DFT results

[r2SCAN] added hydrogen atom in amorphous Ru50Ta50, in one cell, at the highest saddle of the easiest endless path, with nearby atoms Ru 1.74, Ta 1.88, Ta 1.90 Å away (remark: a learned potential made the glass): imaginary vibrational frequency of H in the fixed host (lowest of three modes) = 535 cm⁻¹, vibrational frequency of H in the fixed host (middle of three modes) = 1410 cm⁻¹, vibrational frequency of H in the fixed host (highest of three modes) = 1713 cm⁻¹
[r2SCAN] added hydrogen atom in amorphous Ti37Al27C36, in one cell, at the highest saddle of the easiest endless path, with nearby atoms Al 1.69, Ti 1.86, Al 2.01 Å away (remark: a learned potential made the glass): imaginary vibrational frequency of H in the fixed host (lowest of three modes) = 330 cm⁻¹, vibrational frequency of H in the fixed host (middle of three modes) = 928 cm⁻¹, vibrational frequency of H in the fixed host (highest of three modes) = 1677 cm⁻¹
[r2SCAN] added hydrogen atom in amorphous WN, in one cell, at the highest saddle of the easiest endless path, with nearby atoms W 1.76, W 1.79, W 1.84, N 2.00 Å away (remark: a learned potential made the glass): imaginary vibrational frequency of H in the fixed host (lowest of three modes) = 692 cm⁻¹, vibrational frequency of H in the fixed host (middle of three modes) = 1581 cm⁻¹, vibrational frequency of H in the fixed host (highest of three modes) = 1994 cm⁻¹